DFT results

Formula  System  Theory  Remark  Initial-state contribution to the Zn 1s binding energy shift from the average over Zn atoms in the defect-free film [eV]  Initial-state contribution to the Zn 1s binding energy shift, referenced to the same atom with no defect present [eV]
amorphous InGaZnO4 of low density (4.75 g/cm³)  Zn atom (bonded to 4 O; 3.30 Å from the defect) at an O vacancy holding one H (charge -1; as H on metal; the missing O was bonded to 1 Ga and 3 Zn; nearest metals Ga at 1.7 Å, Zn at 1.8 Å, Zn at 2.1 Å, Ga at 3.7 Å and In at 3.7 Å)  r2SCAN  not checked against measurements; a learned potential made the glass; it may ionize in a larger cell; metals trap two of the electrons, and in HSE06 such forms are almost never as stable as charge +1; without the cell's charged background, about 0.2 eV higher per unit of positive charge; with the core hole its sign may differ  -0.81  -0.46